Ge2S3 in Cmcm
functional: r2SCAN+rVV10
calculated Kane energy E_P of the lowest direct interband transition: 1.37 eV

Ba3Ti3O6(BO3)2 in P-62m
functional: r2SCAN
calculated Kane energy E_P of the lowest direct interband transition: 0.72 eV

monoclinic In₂K₂SiS₄ in P2₁, monoclinic
functional: r2SCAN
calculated Kane energy E_P of the lowest direct interband transition: 0.63 eV

tetragonal TaCuLi₂S₄ in P4̄2m, tetragonal
functional: r2SCAN
calculated Kane energy E_P of the lowest direct interband transition: 0.46 eV

KSbBr4 in Pnna
functional: r2SCAN+rVV10
calculated Kane energy E_P of the lowest direct interband transition: 1.37 eV

hexagonal ZnCaOSe in P6₃mc, hexagonal
functional: r2SCAN
calculated Kane energy E_P of the lowest direct interband transition: 6.84 eV

orthorhombic ZnCsPO₄ in Pnma, orthorhombic
functional: r2SCAN+rVV10
calculated Kane energy E_P of the lowest direct interband transition: 0.00 eV

cubic InMgF₃ in Pm3̄m, cubic
functional: r2SCAN
calculated Kane energy E_P of the lowest direct interband transition: 4.44 eV

orthorhombic MgLiN
functional: r2SCAN+rVV10
calculated Kane energy E_P of the lowest direct interband transition: 0.00 eV

wolframite-type NbInO₄
functional: r2SCAN
calculated Kane energy E_P of the lowest direct interband transition: 0.32 eV

tetragonal Cu₄SrBaO₄ in I4̄m2, tetragonal
functional: r2SCAN
calculated Kane energy E_P of the lowest direct interband transition: 0.00 eV

orthorhombic HgBaS₂ in Cmc2₁, orthorhombic
functional: r2SCAN
calculated Kane energy E_P of the lowest direct interband transition: 1.80 eV
calculated energy of the absorption threshold above the fundamental gap: 0.04 eV

GeSbTe2I in P-3m1
functional: r2SCAN+D4
calculated Kane energy E_P of the lowest direct interband transition: 3.01 eV
calculated energy of the absorption threshold above the fundamental gap: 0.05 eV

trigonal Ga₄Se₃S in P3m1, trigonal
functional: r2SCAN
calculated Kane energy E_P of the lowest direct interband transition: 2.75 eV
calculated energy of the absorption threshold above the fundamental gap: 0.64 eV

trigonal LaLi₂NaAs₂ in P3̄m1, trigonal
functional: r2SCAN
calculated Kane energy E_P of the lowest direct interband transition: 1.54 eV

triclinic Li₃La₇B₈O₂₄ in P1, triclinic, gap: HSE06, wavelength: 266, thickness: 500
functional: r2SCAN
calculated Kane energy E_P of the lowest direct interband transition: 0.04 eV